(0001) face of alpha-quartz SiO2 bearing 9.7 fluorine atoms per square nanometer, etch step (*O)SiF3 + HF(g) → *OH + SiF4(g) (HF breaking the last Si-O back bond; once the site has reacted with 1 HF), 1.44 nm² cell by r2SCAN+rVV10 -> ΔE_ZPE, adsorbed reactant to TS -0.05 eV, zero-point vibrational energy (ZPVE) contribution to the transition state energy relative to isolated reactants 0.01 eV, ΔZPE_ads (before reaction) 0.06 eV, vibrational zero-point energy of the separated products relative to that of the separated reactants 0.07 eV
C54 TiSi2 [Fddd], Ge migration by the vacancy mechanism, path: the lowest for long-range travel along one line, on Ti's site, paired with a vacancy of Ti by GGA-PBEsol (remark: not checked against measurements) -> activation energy for migration 3.45 eV
(O2)_i in low-density a-InGaZnO4 (ρ = 4.75 g cm⁻³), at a site beside a void where it rests at charge 0 as a triplet O2 molecule, with O bonded to no metal, and O bonded to Zn at 2.49 Å by HSE06 (relaxed in HSE06) (remark: a learned potential made the glass; not checked against measurements, and a related check on crystals missed; one site in one model) -> charge-state transition level (-/2-) under the CBM -0.20 eV
bare (0001) face of cobalt, HfCl4 adsorbed, 0.84 nm² cell, gas at 10 Pa by transition-state theory on optB88-vdW//r2SCAN+rVV10 (remark: not checked against measurements) -> log10 of the equilibrium site occupancy (fraction of sites) by the intact molecule at 250 °C, neglecting reactions 0.0
Si32C16O48H32 supercell representing OSG (SiCOH) with one CH2 bridge per three oxygen bridges, reaction Si-O + HCl → Si-Cl + H-O of one molecule with one Si-O bond, at one 1.63 Å bond picked for a low product, with the attacked Si bonded to 3 O and 1 C, and the leaving O to 2 Si at an angle of 148° to the bond by transition-state theory on r2SCAN+rVV10 (remark: not checked against measurements; the glass is a bond-switching model; rough, as the saddle's unstable mode wasn't resolved; no tunnelling or back reaction) -> log10 of the frequency factor in s⁻¹ at 900 °C, zero-point term included 11.6
Pca2₁ Hf0.5Zr0.5O2, (011) film at -3% biaxial strain, one quasi-random Hf16Zr16O64 cell, single domain, axis 1 the long one and 3 along the polarization as counted from fluorite by r²SCAN (remark: not checked against measurements) -> elastic modulus C11 461 GPa, elastic modulus C22 451 GPa, elastic modulus C33 421 GPa, elastic modulus C23 153 GPa, elastic modulus C13 150 GPa, elastic modulus C12 191 GPa
bare TiN(100) slab, HfCl4 adsorbed on a full inhibitor layer of aniline (bound by aniline → C6H6N* + ½ H2; 4.5 per nm²), 1.78 nm² cell by optB88-vdW//r2SCAN+rVV10 (remark: not checked against measurements) -> adsorption energy for molecular (undissociated) adsorption, negative if favourable -0.43 eV
elemental silicon, Zn_Si–Sb_Si, charge 0, spin 1/2, about Cs symmetry, nucleus: Si with 3 Si at 2.33 to 2.36 Å and 1 Zn at 2.40 Å, with the most spin, mean of 2 alike by HSE (remark: probably depends on the cell's size) -> local spin population from Voronoi analysis 0.166 electrons, atomic s spin population ρs (PAW sphere) 0.008 electrons, integrated p spin density inside the atomic PAW sphere 0.070 electrons, atomic d spin population ρd (PAW sphere) 0.002 electrons
bond-breaking step BH3* → BH2* + H* on chlorine-precovered molybdenum (110), 8.9 Cl nm⁻², 1.12 nm² cell by rev-vdW-DF2 (remark: not checked against measurements; the layer rearranges into a higher form than its reference, and a lower one may exist) -> ΔE_rxn (species adsorbed separately) -0.24 eV
gas-phase dissociation Si(nBu)F2 → SiF2 + nBu by CCSD(T)//ωB97X-D3(BJ) (remark: not checked against measurements) -> bond dissociation energy at 0 K 1.62 eV
the gas-phase dissociative electron attachment e⁻ + tBuCl → CH3CClCH3⁻ + CH3, parent molecule: tert-butyl chloride by ωB97M-V//ωB97X-D3(BJ) (remark: not checked against measurements) -> reaction threshold energy from thermochemistry at 0 K 3.16 eV
gas-phase dissociation TeMeCl → TeCl + CH3 by CCSD(T)//ωB97X-D3(BJ) (remark: not checked against measurements) -> bond dissociation energy at 0 K 2.21 eV
Ti at the (11-21)[1-100] symmetric tilt grain boundary of hcp Ru, one solute atom per 0.84 nm² by r²SCAN (remark: not checked against measurements; the host has moments that may be an artifact) -> free-surface segregation energy, ΔE_seg^FS, relative to substitutional solute in bulk Ru, for the lowest-energy site on either fracture surface (negative = segregation favored) -0.85 eV
wurtzite AlN [P63mc], O on N's site next to a vacancy of N, charge -1, spin 1/2, about Cs symmetry, nucleus: Al with 3 N at 1.91 to 1.95 Å, 2.65 Å from the atom with the most spin, mean of 2 alike by DD-PBE0 on HSE06 geometries (remark: the isotropic part lacks core polarization) -> a_iso(²⁷Al) 340 MHz, ²⁷Al dipolar hyperfine coupling b (A∥ = a_iso + 2b) 19.5 MHz
RhCl(CO)2 adsorbed on the Rh (211) facet by r2SCAN+rVV10//rev-vdW-DF2 (remark: the same calculation in rev-vdW-DF2 missed its lab check; some starts fell apart, so it may be short-lived; the slab's lower magnetic state isn't used) -> adsorption energy (negative values indicate binding) -4.92 eV, energy of formation from Rh(s), CH4(g), H2O(g), HCl(g) and H2(g) 0.72 eV
protolytic elimination of CH3CHCH2 from Rh(CH2CHCH2)3 + CH3OH to form Rh(CH2CHCH2)2(CH3O) in the gas phase by r2SCAN-D4//ωB97X-D3(BJ) (remark: the same calculation in ωB97M-V missed its lab check on transition metals' reaction enthalpies) -> molar reaction enthalpy ΔrH at T = 298 K 53.6 kJ/mol
K–Te pair (neutral atoms, isolated), lowest electronic state found, classical scattering by the repulsive part of the potential, Te striking K at rest, by laboratory energy by scalar-relativistic r2SCAN (remark: not checked against measurements) -> Sn(E = 426 eV) 752 eV Å², Sn(E = 1279 eV) 1330 eV Å², Sn(E = 4264 eV) 2210 eV Å², Sn(E = 12791 eV) 3240 eV Å²
4H-carborundum, O_C–O_C, 4H polytype, charge +2, C1 symmetry, atom: the defect's O with the longer distance to its nearest Si, with 3 Si as neighbours by r²SCAN -> on-site force constant along the stiffest axis (all other atoms fixed) 14.5 eV/Å², on-site force constant along the intermediate principal axis (all other atoms fixed) 14.0 eV/Å², minimum principal value of the onsite force-constant tensor Φii (all other atoms clamped) 9.37 eV/Å²
free-standing HfO2 slab (parent phase: tetragonal P42/nmc, orientation: (001), cation layers: 6), indexed on a 3.6 × 3.6 × 5.2 Å cell, 1×2 cell, bare by one-shot HSE06 on r2SCAN+rVV10 orbitals and geometries (remark: not checked against measurements) -> parent-crystal ΔE vs. bulk monoclinic (P21/c) 155.5 meV per cation
Ti-doped monoclinic HfO2 (P21/c) with 6.25% of cation sites substituted, clamped to the polar phase's (111) plane at +3% biaxial strain, in its own lowest orientation, one quasi-random Hf30Ti2O64 cell by HSE06 on r2SCAN+rVV10 geometries (remark: not checked against measurements) -> theoretical bandgap energy (counting any defect levels) 4.80 eV
gaseous SiH3(SMe), name: (methanethiolato)silane by ωB97M-V//ωB97X-D3(BJ) -> energy change on structural relaxation of the cation after vertical ionization -0.25 eV
surface-hydroxylated (0001) α-Al2O3 (areal density of bridging OH = 15.3 nm⁻²), Si atom (bonded to 2 Cl, and to O of the surface) of intact adsorbed SiCl2, coverage 0.73 per nm² by r2SCAN ΔSCF on r2SCAN+rVV10 geometries (remark: its lab check passed, but had no case like this) -> Si 2p3/2 XPS peak position on a binding-energy scale zeroed at the adsorbate-free surface's vacuum level and calibrated with one measured line 105.86 eV
polar orthorhombic (Pca21) Hf0.5Zr0.5O2 with Al on 6.25% of the cation sites, compensating vacancies on 1.56% of the O sites and uncompensated vacancies on 1.56% of the O sites, stress-free, one quasi-random Hf15Zr15Al2O62 cell, uniform polarization reversal through the tetragonal structure by r²SCAN (remark: not checked against measurements; the tetragonal structure is distorted) -> polarization switching barrier 60.5 meV per formula unit, E_reversed − E_initial (dopants fixed in place) 53.8 meV per formula unit, Ps along c (ΔP/2) 47.7 μC cm⁻²
cyclo[CH2CH2CH2CH2CH2CH2CHCH] adsorbed on Cu(111) by rev-vdW-DF2 (remark: this method missed its lab check) -> adsorption energy (negative values indicate binding) -0.81 eV, E_f (vs. CH4(g), H2(g)) 6.05 eV
gas-phase ion-pair formation e⁻ + BMe2(AsH3) → BMe(AsH3)⁺ + CH3⁻ + e⁻ by ωB97M-V//ωB97X-D3(BJ) (remark: not checked against measurements; the neutral has a lower form) -> reaction threshold energy from thermochemistry at 0 K 10.06 eV
Se–Re pair (neutral atoms, isolated), lowest electronic state found, head-on collision, by centre-of-mass energy by scalar-relativistic r2SCAN (remark: not checked against measurements; lacks spin-orbit coupling, which matters here) -> distance of closest approach at 1 eV 1.788 Å, distance of closest approach at 3 eV 1.725 Å, distance of closest approach at 10 eV 1.587 Å, distance of closest approach at 30 eV 1.401 Å, distance of closest approach at 100 eV 1.150 Å, distance of closest approach at 300 eV 0.912 Å
RP-phase Ca3Ti2O7, (001) film at +2% biaxial strain, space group Cmc21 by r2SCAN+rVV10 (remark: not checked against measurements) -> ECoN(Ti) 5.7, maximum Ti displacement from the ideal position 0.16 Å, maximum O displacement from the ideal position 0.46 Å
a-InGaO (In:Ga = 1:1), In atom (neighbours O at 2.03, 2.07, 2.08 and 2.12 Å; nearest metal In at 3.25 Å; 2.13 Å from the defect) at an O vacancy (charge +1; the missing O was bonded to 3 In and 1 Ga; nearest metals In at 1.9 Å, In at 2.1 Å, Ga at 2.4 Å, In at 2.6 Å and In at 3.8 Å) by r²SCAN (remark: a learned potential made the glass; this form is never the stable one in HSE06) -> s contribution to the local spin moment in the PAW sphere 0.012 electrons, p component of the local spin magnetization in the PAW sphere 0.013 electrons, spin-up minus spin-down d occupation in the atom's PAW sphere 0.010 electrons
a-GaZnO (Ga:Zn = 1:1), O atom (bonded to 1 Ga and 3 Zn; 2.75 Å from the defect) at interstitial H (charge -1; as a hydroxyl; nearest metals Ga at 2.2 Å, Ga at 2.4 Å, Zn at 2.4 Å, Zn at 2.6 Å and Zn at 2.7 Å) by HSE06 on r2SCAN geometries (remark: such values missed their lab check; a learned potential made the glass; metals trap two of the electrons, and in HSE06 such forms are almost never as stable as charge +1; includes a lasting rearrangement of the glass) -> nuclear quadrupole coupling constant C_Q of ¹⁷O -2.71 MHz
pseudomorphic palladium on silver (100), 2 monolayers by r2SCAN+rVV10 -> Φ 5.12 eV, minimum first-layer–substrate Ag distance 2.79 Å, mean Bader charge per first-layer atom -0.05 e, abs(μ_spin) per atom (Hirshfeld, top layer) 0.20 μB, εd − EF (top layer) -1.53 eV
scission of surface-bound IrH(CO) into surface-bound IrH and CO on Ir(111) by RPBE//rev-vdW-DF2 -> reaction barrier measured from the adsorbed reactant 0.51 eV
amorphous In-Zn oxide (In:Zn = 1:3), H atom (neighbours Zn at 1.71 Å (which has 4 O), Zn at 2.13 Å (4 O); nearest O at 2.48 and 2.51 Å) with the most spin in its sphere at interstitial H (charge 0; as H on metal; nearest metals Zn at 1.7 Å, Zn at 2.1 Å, Zn at 2.5 Å, Zn at 2.8 Å and Zn at 3.1 Å) by LAK on r2SCAN geometries (remark: a learned potential made the glass; the structure isn't a minimum in HSE06; this form is never the stable one in HSE06) -> s contribution to the local spin moment in the PAW sphere 0.199 electrons